1. IrPtAg2 (space group Pmm2): PET-OMat-S (machine-learned potential) energy of mixing from IrAg and PtAg in the P-6m2 structure 22.43 meV/atom
2. GaSnTe2 (space group P4/mmm, No. 123), (110) slab, film thickness 15.2 Å: rev-vdW-DF2 density of states within about 0.2 eV of the Fermi level 0.506 states/eV per atom
3. NbWSe3Te (space group P3m1), neutral Cu interstitial, 24-atom cell: rVV10 largest shift of a host atom 0.243 Å
4. InAlS3 (space group R3c), P substituting for S, 1 in 18: LDA (remark: doubtful) net spin moment of the cell 0.121 μB, largest spin moment on one atom 0.030 μB
5. ThRhAl (space group P-62m, No. 189): LDA (remark: doubtful: it includes the strain energy of another functional's geometry) formation energy -0.88 eV per atom
6. HfTiS4 (space group P2/m), sheet, 1 layer: LDA ionization energy 6.17 eV
7. beta-K2SO4-type Ba2SiO4, La-for-Ba substitution (La_Ba) (20-fold site), substitution level 1/8: PBEsol lattice constant a 7.470 Å, lattice constant b 5.766 Å, lattice constant c 10.21 Å, mean distance from the doped site to its nearest neighbour 2.421 Å, change in volume per atom -0.339 %
8. HfSi5C6 (space group Pm), B substituting for C (site 2 of 6), 1 in 12: MACE-MPA-0 (machine-learned potential) substitution energy 1.46 eV
9. TiNbGeSi3 (space group C222): PET-MAD-S 1.6 (machine-learned potential) formation energy -0.49 eV per atom
10. Ga3AlAs4 (space group Cm, No. 8): HSE06@PBE calculated band gap 1.11 eV; vs experiment: Ga0.75Al0.25As (alloy, F-43m): band gap 1.81 eV (film, 300 K, direct, reflectivity)
11. WMo4 (space group I4/m), (110) surface, 4.9 Å film: PET-MAD-S 1.6 (machine-learned potential) surface energy 3.30 J/m²
12. Al3P2As (space group P3m1, No. 156), Ge-for-Al substitution (Ge_Al) (next to 4 P), substitution level 1/12: PBE (remark: doubtful) net spin moment of the cell 0.444 μB, largest spin moment on one atom 0.051 μB
13. bcc Fe (space group Im-3m), (001) surface, 5.7 Å film: PBE surface energy 2.54 J/m²; vs experiment: Fe (Im-3m): mean surface energy 2.1 J/m² (generally measured just below the melting point)
14. orthorhombic PtSi, Ag-for-Pt substitution (Ag_Pt), 12.5% Ag-doped: PBEsol density of states within about 0.4 eV of the Fermi level 0.279 states/eV per atom
15. In2Te2S (space group Cm), (010) surface, 6.4 Å film: MACE-MPA-0 (machine-learned potential) surface energy 0.25 J/m²
16. akimotoite (MgSiO3) (space group R-3, No. 148), (10-11) slab, film thickness 8.0 Å: PBE+D3(BJ) surface energy 2.22 J/m²
17. Ga4Al3As7 (space group R3m, No. 160), Cd-for-Al substitution (Cd_Al) (site 2 of 3), substitution level 1/9: PBEsol (remark: doubtful: it relaxed to a cell whose proportions differ from the given one's by over 8%) substitution energy 1.40 eV
18. HfZrNbN3 (space group Imm2, No. 44): AM05 density of states within about 0.2 eV of the Fermi level 0.321 states/eV per atom
19. NaLaOSe (space group R3m, No. 160), (11-20) slab, film thickness 10.0 Å: r²SCAN electron affinity 2.11 eV
20. rock-salt InP (space group Fm-3m, No. 225), neutral In vacancy (V_In), In-rich case, periodic cell with 32 atoms: PBEsol formation energy 2.04 eV
21. Ru2CoCu (space group Pmmm, No. 47), (110) slab, film thickness 6.3 Å: PBEsol (remark: doubtful) calculated band gap 0.00 eV
22. MgZn2O3 (space group P3m1), neutral Mg vacancy (site 2 of 2), 36-atom cell: PBEsol mean outward shift of the defect site's first shell of neighbours 0.221 Å, largest shift of a host atom 0.252 Å
23. CaV2O6 (space group C2/m), (110) surface, 3.4 Å film: PBEsol surface energy 0.44 J/m²
24. Ge3Si2C (space group P3m1, No. 156), neutral Ge vacancy (V_Ge) (next to 3 Ge and 1 Si), 24-site supercell: r²SCAN (remark: doubtful) density of states within about 0.4 eV of the Fermi level 0.209 states/eV per atom